At the r²SCAN level, Au2HgP2 in Cmcm shows a formation energy per atom of -0.20 eV per atom.
At the r2SCAN, of the electrons alone level, demicheleite-(Br) (BiSBr) shows an optical birefringence of 0.502 and a refractive index n of 2.706.
According to DD-RSH-CAM with spin-orbit coupling, RbAgS in Cmcm has a calculated band gap Eg of 3.94 eV.
At the r²SCAN level, MgZr3N4 in Pm-3m shows a bulk modulus of elasticity of 245 GPa, a modulus of rigidity (G) of 176 GPa and a Young's modulus (Y) of 425 GPa.
At the r²SCAN level, BiMgO2Cl in Cmcm shows a volume of 17.4 Å3/atom.
At the r2SCAN+rVV10, harmonic level, NaAuTe in Pnma (element: Na) shows a one-dimensional root-mean-square displacement of sodium at 298 K from dispersion-corrected r2SCAN of 0.205 Å.
At the r²SCAN level, Zr4C2S3 in R3m shows a formation energy per atom of -1.43 eV per atom.
At the r²SCAN level, PtCuBe in Cmcm shows a density of 12.82 g/cm³, a signed distance to the hull of all other phases (positive above) of 50 meV per atom and a N(EF) of 0.29 per eV per atom.
According to r²SCAN, Li2CaSbH in P4/mmm has a conduction-band effective mass of 0.62 m_e.
At the vdW-DF3-opt2 level, LuTeCl in Pmmn shows a density of 6.05 g/cm³ and a signed distance to the hull of all other phases (positive above) of 40 meV per atom.
At the r2SCAN+rVV10 level, IrTeI in Pmmn shows a magnetic moment per atom of 0.00 μB/atom.
At the r²SCAN level, ScTiN2 in Fd-3m shows a formation energy per atom of -2.07 eV per atom.